First-principles data

Calculations on a neutral Ca-on-Al antisite defect (Ca(Al)) (next to 6 Al and 4 Ni) in Al₇CaNi₅ (space group Imm2, no. 44) (26-atom cell, from the pure elements) with GGA-PBEsol yield an E_f of 3.20 eV.
Calculations on a neutral Mo-on-Ag antisite defect (Mo(Ag)) in a sheet of Ag₂Br₆Mo (36-atom cell, from the pure elements) with LDA (remark: doubtful: it includes the strain energy of another functional's geometry) yield an E_f of 0.24 eV.
Calculations on a neutral Mo-on-Ta antisite defect (Mo(Ta)) (site 3 of 4) in MoN₆Ta₅ (space group P6̄, no. 174) (36-atom cell, from the pure elements) with HSE (remark: doubtful: it includes the strain energy of another functional's geometry) yield an E_f of 2.76 eV.
Calculations on a neutral Pt-on-Mg antisite defect (Pt(Mg)) in AlCuMg₃PtY₃ (space group P3, no. 143) (27-atom cell, from the pure elements) with r²SCAN yield an E_f of -1.31 eV.
Calculations on a neutral Pb-on-Se antisite defect (Pb(Se)) (site 2 of 4) in Pb₆Se₇Sn (space group C2/m, no. 12) (42-atom cell, from the pure elements) with r²SCAN+rVV10 yield an E_f of 3.04 eV.
Calculations on a neutral O interstitial in KRhTe2 (space group R-3m) (28-atom cell, from the pure elements) with GGA-PBEsol yield an E_f of -1.88 eV.
With PET-OMAD-S (machine-learned potential), we obtain for a neutral S vacancy (site 1 of 3) in CdZn5S3Se3 (space group R3) (24-atom cell, from the pure elements) an E_f of 3.61 eV.
Calculations on a neutral Ag vacancy (V(Ag)) (site 1 of 3) in Ag₃Ba₄Ga (space group Pmm2, no. 25) (32-atom cell, from the pure elements) with GGA-PBEsol yield an E_f of 0.65 eV.
With HSE, we obtain for a neutral Pt-on-Au antisite defect (Pt(Au)) in AuPt₂Sc₃ (space group P4/mmm, no. 123) (24-atom cell, from the pure elements) (remark: doubtful: it includes the strain energy of another functional's geometry) an E_f of -0.93 eV.
With GGA-PBEsol, we obtain for a neutral Rh-on-Co antisite defect (Rh(Co)) (next to 11 Co and 1 Rh) in Co₈Rh (space group I4/mmm, no. 139) (27-atom cell, Rh-rich) an E_f of 0.34 eV.
Calculations on a neutral Cr vacancy (V(Cr)) (14-fold site) in Cr₅Mo₄ (space group I4/mmm, no. 139) (27-atom cell, Mo-rich) with PET-MAD-S 1.6 (machine-learned potential) yield an E_f of 2.62 eV.
Calculations on a neutral interstitial B atom (Bᵢ) in AgCa₃Mg₂ (space group C2/m, no. 12) (36-atom cell, from the pure elements) with HSE (remark: doubtful: it includes the strain energy of another functional's geometry) yield an E_f of 1.50 eV.